DFT results

DFT (r2SCAN) predicts that the (010) surface of WMo2 [Fmmm] has a work function of 4.66 eV.
r2SCAN with independent particles and HSE06's gap predicts that titanium(IV) oxysulfate (TiO(SO₄)) [Pnma, No. 62] (gap: HSE06, wavelength: 589, thickness: 500) has a spread of the onset of absorption between polarisations of 0.42 eV, an absorption coefficient at 589 nm of 0.00 per μm, a limiting solar efficiency of a film 500 nm thick of 0.3 %, an electronic permittivity by independent particles of 3.40 and a Abbe number of 18.0.
DFT (r2SCAN) gives Zn₂PbGeAs₄ [I4̄, No. 82] a shear modulus of 35 GPa and a Young's modulus of 88 GPa.
r2SCAN+rVV10 gives ZnSb2 [I4122] a free path beyond which half of the heat is carried at 300 K by the Boltzmann equation in r2SCAN of 38.6 nm and a share of the heat-carrying phonons' scattering that is by four-phonon collisions at 300 K by the Boltzmann equation in r2SCAN of 12.0 %.
DFT (r2SCAN) predicts that CuAlSiSe4 [I-4] has a net magnetic moment of 0.00 μB per atom.
r2SCAN+U predicts that NaBi₂FeO₆ [P2₁, No. 4] has a bulk modulus of 118 GPa.
DFT (r2SCAN) gives a (001)-oriented surface of CaFe2O4-type strontium yttrate a surface energy of 1.01 J/m².
DFT (r2SCAN) gives 2H-MoTe2 [P63/mmc] a calculated Kane energy of the transition across the least direct gap of 1.40 eV.
DFT (r2SCAN) gives Li₃LuO₃ [R3̄, No. 148] a shear modulus of 68 GPa and a Young's modulus of 165 GPa.
DFT (r2SCAN) gives the (010) surface of Cd2FeSbO6 [P21/c] a surface energy of 1.26 J/m².
DFT (r2SCAN) predicts that Ti₃CrAl₂ [P3̄m1, No. 164] has a calculated band gap of 0.32 eV.
r2SCAN+rVV10 gives BiIn₂Se₄ [Imma, No. 74] a formation energy of -0.51 eV per atom.